Formula & Space group & Case & Theory & Remark & Result \\
\hline
trigonal VMoS2Te2 & P3m1, trigonal & - & PBE+D3(BJ) & - & near-Fermi-level density of states (DOS, window half-width ≈ 0.2 eV) 0.288 states/eV per atom; spin polarization near the Fermi level -55.64 %; maximum local spin moment 0.675 Bohr magnetons \\
rhombohedral MgZnO2 & R-3m, rhombohedral & uniaxial [1-100] strain of +2%, laterally clamped & DFT (PBE) & without LO-TO splitting & ω_max(Γ) 512 1/cm \\